DFT results

* Mo2Co3Si4 in Imm2: MACE-MPA-0 (machine-learned potential) V/N 14.0 A^3/atom